## amorphous Ga-Zn mixed oxide with a molar Ga-to-Zn ratio of 2:1, Ga atom (bonded to 4 O; 3.27 Å from the defect) at an O vacancy (charge +2; the missing O was bonded to 3 Ga; nearest metals Ga at 2.5 Å, Ga at 3.3 Å, Zn at 3.3 Å, Zn at 3.4 Å and Ga at 3.5 Å)
HSE06 on r2SCAN geometries results
remark: such values missed their lab check; a learned potential made the glass; includes a lasting rearrangement of the glass
quadrupole coupling C_Q of ⁷¹Ga: -20.7 MHz